Simulation summary

r2SCAN+U predicts that Li6CrO5Br (space group I-4m2) has a mean atoms-in-molecules (AIM) basin volume for Li of 3.2 Å3, a mean atoms-in-molecules (AIM) basin volume for Cr of 7.4 Å3, a mean atoms-in-molecules (AIM) basin volume for Br of 36.4 Å3 and a mean atoms-in-molecules (AIM) basin volume for O of 17.2 Å3.

r²SCAN predicts that Fe2Pd6Cu (space group Fmmm) has an average volume per atom of 14 A^3/atom.